compound; space group; theory; remark; result
Nb1 P2 Rh1; Pnma; r2SCAN meta-GGA; metallic, and in good metals electrons carry most of the heat; "bulk over shear modulus 1.87; longitudinal sound speed 6.77 km/s; transverse sound speed 3.78 km/s; mean sound speed 4.21 km/s; Debye temperature 513 K; minimum lattice thermal conductivity 1.3 W/(m K)"
Al1 Cu1 S1 Te1; I2_12_12_1; r2SCAN meta-GGA; -; "bulk over shear modulus 2.20; longitudinal sound speed 4.85 km/s; transverse sound speed 2.58 km/s; mean sound speed 2.88 km/s; Debye temperature 304 K; minimum lattice thermal conductivity 0.70 W/(m K)"
Cu2 Ge2 U1; I4/mmm; r2SCAN meta-GGA; -; "plasma frequency 2.62 eV; rms Fermi velocity 3.41 ×10⁵ m/s; resistivity times mean free path 26.5 ×10⁻¹⁶ Ω m²; lowest plasma frequency 2.45 eV; highest plasma frequency 2.92 eV; resistivity times mean free path along best axis 20.8 ×10⁻¹⁶ Ω m²"
Pt6AgZn10; P-31m; r2SCAN meta-GGA; -; "interband ε2 (0.5 eV) 156; interband ε2 (0.75 eV) 69; interband ε2 (1 eV) 47; interband ε2 (1.25 eV) 25; interband ε2 (1.5 eV) 16; interband ε2 (2 eV) 8.7"